Calculated properties

chalcopyrite AgAlTe2, W_Al, 1 in every 8 substituted by PBEsol => calculated highest occupied to lowest unoccupied eigenvalue gap 0.000 eV
tetragonal Ta2S [P4/nmm], 2D slab, 1-layer by HSE06+D3(BJ) (remark: doubtful: it includes the strain energy of another functional's geometry) => formation enthalpy -0.6 eV per atom
alpha-Ti [P6_3/mmc], Co_Ti, 1 in every 36 substituted by r²SCAN => substitution energy E_sub 0.8 eV
CaNiSi2, (11-20)-oriented film, ~8 Å thick, indexed on the ordered crystal's axes, outermost Ca replaced by Ba by HSE03+SOC => work function φ 2.8 eV
PbGe3O8 [P2] by PBEsol => formation enthalpy -1.5 eV per atom
(11-20)-oriented rhombohedral NdTlS2 surface [R-3m], film thickness 4.1 Å by PBEsol => mean nearest-neighbor separation 2.711 Å, slab thickness between the outermost nuclei 2.071 Å, shortest interatomic distance 2.638 Å
(001)-oriented orthorhombic NiCu3 surface [Pmmn], film thickness 12.9 Å by LDA => work function φ 5.2 eV
(010)-oriented monoclinic PbCd2Se3 surface [C2/c], film thickness 12.3 Å by PBEsol => calculated direct gap Eg,dir 0.918 eV